DFT results

| crystal | symmetry | case | theory | remark | result |
|---|---|---|---|---|---|
| Y3PtZn3Si2 | - | (10-10) film, about 12 Å thick (on the ordered crystal's own axes) | DFT (PBEsol) | - | a-axis length 4.219 angstrom; lattice constant b 6.773 angstrom; mean nearest-neighbour distance 2.665 angstrom; vertical distance between the top and bottom atoms 10.61 angstrom |
| Ru2Ag3AuO10 | Pmm2 | - | r²SCAN+D3(BJ) | - | volume per atom 14.6 Å³ per atom |
| magnesium orthovanadate | Cmce | Br_O (site 1 of 3), 1 out of 16 | DFT (PBEsol) | - | M_tot per cell 1 μ_B; largest local magnetic moment (spin contribution) 0.676 μ_B |
| CaNi4Sn6 | I-42m | - | MACE-MPA-0 (machine-learned potential) | - | stiffness matrix element C44 33.25 GPa; Poisson's ratio from the Hill-averaged bulk and shear moduli 0.316; longitudinal sound speed in the polycrystalline material 4.086 km s⁻¹; S-wave velocity of the polycrystalline material 2.120 km s⁻¹; θD^el 260.4 K |
| RaZnPF | P4/nmm | - | DFT (PBEsol) | - | stiffness matrix element C13 41.39 GPa; stiffness matrix element C33 86.88 GPa; stiffness matrix element C44 34.56 GPa; Poisson's ratio from the Hill-averaged bulk and shear moduli 0.271 |
| Ti5PtZn2 | I4/mmm | - | DFT (PBEsol) | without LO-TO splitting | top zone-centre optical mode 307 cm⁻¹ |
| HfZrMoN3 | P-6m2 | Nb_Zr (site 1 of 2), 1 out of 8 | r2SCAN meta-GGA | - | a-axis length 3.036 angstrom; cell parameter along the c axis 16.71 angstrom; ⟨d⟩ from the doped site to its 6 NNs 2.231 angstrom; relative variation of the volume per atom -0.529 % |
| MgSc6Ir5 | C2/m | - | DFT (PBEsol) | - | DOS near EF (about ±0.4 eV) 0.367 states/eV per atom |